Calculated properties

crystal	symmetry	system	method	remark	ionization potential (IP) [eV]
trigonal InGa2AlSb4	P3m1, no. 156	(11-20) facet, film 8.8 angstroms in thickness	DFT-LDA	-	5.01
GeTiO3	-	Li replacing Ge (Li_Ge) in a sheet, 1 out of 6	HSE03	doubtful	6.01
MnSiSb2	P3m1	(11-20) surface, 4.0 Å film	DFT-LDA	-	4.81
RbO	Immm	(100) surface, 12.5 Å film	r²SCAN	-	2.05